First-principles data

compound & symmetry & functional & remark & ΔHf [eV/atom] \\
\hline
VIr2Zn & P4/mmm & OFR2 & doubtful: it includes the strain energy of another functional's geometry & -0.4 \\